We ran DFT (PBEsol) on Mo diffusion along the Σ3 (111)[1-10] symmetric tilt grain boundary in fcc Ir (remark: the same calculation in r2SCAN missed its lab check) and found that its Em(Mo_Ir–V_Ir) along [11̄0] is 2.77 eV and its Em(Mo_Ir–V_Ir) along [112̄] is 2.77 eV.